DFT results

Q: What does optB88-vdW//r2SCAN+rVV10 give for Si2Cl6 adsorbed on a full inhibitor layer of butanethiol (bound by BuSH → C4H9S* + ½ H2; 6.1 per nm²) on bare W(110) (1.48 nm² cell) (remark: not checked against measurements)?
A: The E<sub>ads</sub> of the molecule (negative = bound) is -0.49 eV.

Task: estimate the transition-state theory on r2SCAN+rVV10 result for the reaction NiCp2 → C10H9Ni* + H* (by C-H scission; NiCp2 = bis(cyclopentadienyl)nickel) at a full inhibitor layer of aniline (bound by aniline → C6H6N* + ½ H2; 5.4 per nm²) on bare Cu(111) slab (1.48 nm² cell, gas at 10 Pa) (remark: not checked against measurements; a surface atom is drawn up, over an unknown barrier; from a constrained structure, not a true saddle; its electronic state is in doubt; with estimated vibrations).
Answer: E<sub>a</sub>(from adsorbed state, 250 °C) in the Arrhenius rate law 3.04 eV, log10 of the pre-exponential factor for the reaction from the adsorbed state in s⁻¹ at 250 °C 13.1, log10 of the rate constant from the adsorbed state in s⁻¹ at 250 °C -16.2 and log10 γ (γ = reaction probability per collision) at 250 °C -30.0